First-principles data

Q³ α-cristobalite SiO$_{2}$(101) surface (4.9 SiOH nm⁻²), band of the Si-O stretch of OH bonded to Si (mixed with the bend of OH bonded to Si; motion of the slab's own bonds; 6 modes per cell) at the reacting site before the step Mo(CO)6 → Mo(CO)5* + CO, 1.6 nm² surface cell
functional: rev-vdW-DF2
remark: such values missed their lab check in r2SCAN+rVV10
intensity-weighted harmonic frequency ΣI_iω_i/ΣI_i: 893 cm-1